Calculated properties

InGaZnO4 in P2/m, vacancy–W defect pair (V_{Ga}–W_{In}), Ga and Zn ordered in rows, charge -1, spin 1/2, on the In site with 6 O at a mean 2.19 Å, about C1 symmetry, nucleus: O with 1 W at 1.98 Å, 1 Zn at 2.08 Å and 2 In at 2.22 to 2.23 Å, 1.98 Å from the atom with the most spin | hybrid DFT (HSE06) (remark: sensitive to the k-mesh) | ¹⁷O A-tensor eigenvalue of smallest magnitude 4.91 MHz | oxygen-17 hyperfine interaction tensor eigenvalue with the middle absolute value 5.08 MHz | ¹⁷O A-tensor eigenvalue of largest magnitude -15.2 MHz | core-polarization contribution to the ¹⁷O isotropic hyperfine coupling constant 3.29 MHz
O vacancy near the SiO2/Si0.75Ge0.25(110) interface, Si0.75Ge0.25 coherently strained to Si, 0.1 Å into the Si0.75Ge0.25 from interface 1, total charge 0, reaction: Si-Si + H2O → Si-OH + H-Si | r2SCAN+rVV10 + transition-state theory with a kT/h prefactor (remark: one path at one site in one model; an end point may not be fully relaxed; not checked against measurements) | log10 of the ZPE-corrected forward rate constant in s⁻¹ at 125 °C -4.8 | log10 of the ZPE-corrected forward rate constant in s⁻¹ at 400 °C 2.7 | common logarithm of the zero-point-corrected back-reaction rate in s⁻¹ at 125 °C -11.7 | common logarithm of the zero-point-corrected back-reaction rate in s⁻¹ at 400 °C -1.4
bare Pd(111), C atom (bonded to H and 2 C, and to Pd of the surface; one of 5 alike) of intact adsorbed aniline, coverage 0.95 per nm² | PBEsol ΔSCF on r2SCAN+rVV10 geometries (remark: its lab check passed, but had no case like this) | C 1s core-level binding energy (CLBE, Fermi-level reference, aligned to one measured peak) 284.37 eV
amorphous In-Ga-Zn-O (In:Ga:Zn = 2:3:1), O atom (bonded to 1 In, 1 Ga and 1 Zn; to 1 In, 2 Ga and 1 Zn without the defect; 3.37 Å from the defect) at an O vacancy holding one H (charge +1; as H on metal; the missing O was bonded to 2 In and 2 Ga; nearest metals Ga at 1.9 Å, Ga at 2.2 Å, In at 2.4 Å, In at 2.4 Å and Zn at 3.5 Å) | DFT (r2SCAN) (remark: such values missed their lab check; a learned potential made the glass) | ¹⁷O NMR quadrupolar coupling parameter C_Q -3.84 MHz | η_Q 0.86
HiPr-amd adsorbed on Al/Cu-terminated η2-CuAl(001) (axes b < c < a), HiPr-amd: N,N'-diisopropylacetamidine | RPBE//rev-vdW-DF2 (remark: the same calculation in rev-vdW-DF2 missed its lab check) | surface binding energy of the adsorbate, E_b (negative if bound) -0.18 eV | formation energy (gas-phase references: CH4, NH3, H2) 8.07 eV
gaseous BMe3(NCMe), name: (acetonitrile)trimethylboron | binary-encounter-Bethe (BEB) theory on G0W0 levels//ωB97X-D3(BJ) (remark: this method missed its lab check) | maximum total EI cross section 19.4 Å²
fcc Cu Σ3(112)[1-10] symmetrical tilt grain boundary with W solute, one solute atom per 0.63 nm² | DFT-PBEsol (remark: only its sign in r2SCAN was checked against measurements) | ΔW_sep per solute atom (Rice-Wang), as-cleaved solute site, negative for embrittlement 0.86 eV
the aqueous cleavage of the Si-C bond of Si(OH)3-CH3 (a cluster model of a low-k organosilicate) by HF, 4 further explicit waters, etchant at 1 mol/L, associative path | ωB97M-V/SMD//B3LYP-D4 (remark: this method missed its lab check; the change with temperature is unreliable) | largest free energy barrier at 80 °C measured from the reactants or any preceding minimum 178.5 kJ mol⁻¹ | log₁₀(k_TST/s⁻¹) per bond (80 °C, [etchant] = 1 M) -13.5